A surface W atom (bonded to 10 W, and to C and O of the adsorbate; 0.1 Å above the adsorbate-free surface's top heavy atom) beside intact adsorbed acetone on bare W(110) slab (at a coverage of 0.88/nm²) was studied in r²SCAN+rVV10, where its smallest bonded W–W distance equals 2.71 Å, its upper end of the W–W bond-length range equals 3.21 Å, its W–C(ads) bond length equals 2.17 Å and its W–O(ads) bond length equals 2.34 Å.